Computed values

polar orthorhombic (Pca21) HfO2 with Y on 12.5% of the cation sites, Si on 6.25% of the cation sites and compensating vacancies on 3.12% of the O sites, stress-free, one quasi-random Hf26Y4Si2O62 cell, lowest unconstrained path found for polarization reversal in 32 formula units; PBEsol (remark: not checked against measurements; the polar phase is strongly distorted); switching barrier: 96.8 meV per formula unit
polar orthorhombic Pca2₁ HfO₂ with Gd on an Hf site paired with a vacant O site at the 180° domain wall on (010), with tetragonal displacements inverted across the wall and no slip of the polar layers, giving local Pbca order, defect associate of charge +1 occupying (0, 0, 0) and (0.25, -0.25, 0.25) in reduced coordinates of the nonpolar parent, 3-fold oxygen site, 53 Å² of wall per associate, wall motion taking oxygen across the cation plane; LDA on r2SCAN+rVV10 geometries (remark: not checked against measurements; uncorrected for its images' field, which can attract the wall); barrier for the wall to step through the defect (easier direction): 0.850 eV; barrier for the wall to step through the defect (harder direction): 0.979 eV; highest overall climb for the wall to pass the defect (easier direction): 0.959 eV; highest overall climb for the wall to pass the defect (harder direction): 0.999 eV
NiCp2 adsorbed on bare Rh(111), associative (non-dissociative) adsorption at 1.01 nm⁻²; r2SCAN+rVV10 (remark: partly dissociated, with a bond stretched by over 18%; the clean slab may have lower forms); deformation energy of the surface: 0.58 eV; deformation energy of the adsorbate: 5.93 eV; interaction energy of the deformed adsorbate and surface: -10.09 eV; nonlocal dispersion term of the adsorption energy: -1.21 eV
the reaction CH3CH(CH3)O* + N2H4* → CH3CH(CH3)OH* + NH2NH* on N/Ti-terminated TiN(100); RPBE//rev-vdW-DF2 (remark: a lower minimum lies just before the saddle; the top lies below the separated reactants or products); activation barrier from the separately adsorbed reactants: 0.55 eV
ferroelectric orthorhombic hafnium oxide, substitutional F on the O site, 3-fold Hf-coordinated O site, mean distance 2.10 Å, total magnetic moment 0 μB for q = +1 and 1 μB for q = 0; r2SCAN (remark: one charge is never the lowest (negative U); such values missed their lab check); relaxation energy (charge +1, from the geometry of charge 0): 1.11 eV; Huang Rhys factor (charge +1, from the geometry of charge 0): 30; effective phonon energy (charge +1, along the +1/0 configuration coordinate): 31 meV; effective phonon energy (charge 0, along the +1/0 configuration coordinate): 26 meV; emission width at 0 K (hole capture at charge 0): 0.55 eV
antipolar orthorhombic (Pbca) ZrO2 with Y on 12.5% of the cation sites and compensating vacancies on 3.12% of the O sites, stress-free, one quasi-random Zr28Y4O62 cell; r2SCAN; shortest edge of the pseudocubic cell: 5.095 Å; middle edge of the pseudocubic cell: 5.157 Å; longest edge of the pseudocubic cell: 5.283 Å
surface step SiHOC(CH₃)(CHC(CH₃)(O))* → acac* + SiH* on the Ni/Si-terminated NiSi(111) surface, acac: acetylacetonate; r2SCAN+rVV10//rev-vdW-DF2 (remark: the same calculation in rev-vdW-DF2 missed its lab check); activation barrier from the adsorbed reactant: 0.52 eV
t-HfO₂:Al (P42/nmc) with 6.25% Al on the cation sublattice and 1.56% charge-compensating V_O on the O sublattice, lattice-matched to the polar phase's (111) plane under +3% biaxial strain, own minimum-energy orientation, cation disorder from a single Hf₃₀Al₂O₆₃ SQS; LDA (remark: the same calculation in r2SCAN+rVV10 missed its lab check; the tetragonal cell is distorted, and is tetragonal only on average); mean static permittivity (at fixed strain): 37.1; static permittivity normal to the film (at fixed strain, with its fourfold axis at about 55° to the film's normal): 23.6; lowest principal static permittivity (at fixed strain): 19.4; middle principal static permittivity (at fixed strain): 29.7; highest principal static permittivity (at fixed strain): 62.2
a rearranged form of hydroxylated hexagonal La2O3(0001), with OH, after replacing 5.0 OH per nm² by Br, 1.20 nm² cell; r2SCAN+rVV10 (remark: a rebuilt layer, which a real surface needn't reach); mean Bader charge (added Br bonded to 3 La): -0.71 e; mean Br-La bond length (added Br bonded to 3 La): 3.141 Å
otherwise H-covered Si(001)-2×1, reaction SiH2Br2(g) → SiH2Br* + Br* (dissociative adsorption) at the two atoms of one dimer (bare Si and bare Si), 2.36 nm² cell; rev-vdW-DF2//r2SCAN+rVV10 (remark: not checked against measurements); adsorption energy before reaction (negative if bound): -0.54 eV; reaction energy (from the separated reactants to the product): -2.46 eV
NiAl(110) (clean surface), N atom (bonded to 3 C, and to Al of the surface) of intact adsorbed NMe3, coverage = 1.08/nm2; r2SCAN on r2SCAN+rVV10 geometries (remark: the hole is probably overscreened in this small cell); Bader charge of N (with the core hole, counting its charge): -1.20 e; adsorbate's gain of Bader electrons with the core hole (which overstates the charge transfer): 0.28
baddeleyite (zirconia), substitutional Cl on the O site adjacent to interstitial H, charge state +2, at the O site coordinated by 3 Zr at 2.05–2.16 Å; r2SCAN (remark: such values missed their lab check); initial-state O 1s binding-energy shift from the perfect crystal (one atom 0.9 Å from the defect's centre): 1.65 eV; initial-state O 1s binding-energy shift from the perfect crystal (one atom 2.6 Å from the defect's centre): 0.39 eV; initial-state O 1s binding-energy shift from the perfect crystal (one atom 2.9 Å from the defect's centre): 0.55 eV; initial-state O 1s binding-energy shift from the perfect crystal (mean over 2 atoms 3.2 Å from the defect's centre): 0.36 eV; initial-state O 1s binding-energy shift from the perfect crystal (one atom 3.3 Å from the defect's centre): 0.60 eV; initial-state O 1s binding-energy shift from the perfect crystal (one atom 3.6 Å from the defect's centre): 0.33 eV
an SnS-type monolayer of SnS, at +2% strain along the armchair axis with the other axis held, uniform polarization reversal at fixed lattice, s is the path length over all atoms; r2SCAN+rVV10 (remark: not checked against measurements); polar displacement of the metals along the armchair axis at s = 0.15 Å: 0.39 Å; polar displacement of the metals along the armchair axis at s = 0.32 Å: 0.27 Å; polar displacement of the metals along the armchair axis at s = 0.49 Å: 0.15 Å; polar displacement of the metals along the armchair axis at s = 0.67 Å: 0.05 Å; polar displacement of the metals along the armchair axis at s = 0.85 Å: 0.00 Å
amorphous Ru35Si65, melt-quenched, atoms at rest; r2SCAN + Kubo-Greenwood on PBEsol geometries (remark: this method missed its lab check on glasses; the true value may be far higher, owing to localization; such Si-rich glasses come out far too low; a learned potential made the glass); residual resistivity: 673 μΩ cm
Pd₂Zn (Pnma), r²SCAN meta-GGA geometry, axes labelled c, a, b from longest to shortest; LAK + Boltzmann transport with a constant relaxation time (remark: the same calculation in r2SCAN missed its lab check on Hall coefficients for a constant mean free path); ordinary weak-field Hall coefficient at 295 K (negative if electron-like) (field along a): -3.75 ×10⁻¹⁰ m³/C; ordinary weak-field Hall coefficient at 295 K (negative if electron-like) (field along b): -1.55 ×10⁻¹⁰ m³/C; ordinary weak-field Hall coefficient at 295 K (negative if electron-like) (field along c): 0.150 ×10⁻¹⁰ m³/C; ordinary weak-field Hall coefficient at 295 K (negative if electron-like) (averaged over directions): -1.72 ×10⁻¹⁰ m³/C
gaseous Nb(OH)2, name: dihydroxoniobium; ωB97M-V//ωB97X-D3(BJ) (remark: the doublet is spin-contaminated, so the true gap may differ much); electronic energy of the doublet relative to the quartet: 0.48 eV